First-principles data

At the DFT (r2SCAN) level, Ti2N [P4/mmm] shows a modulus of rigidity (G) of 123 GPa and a modulus of elasticity of 310 GPa.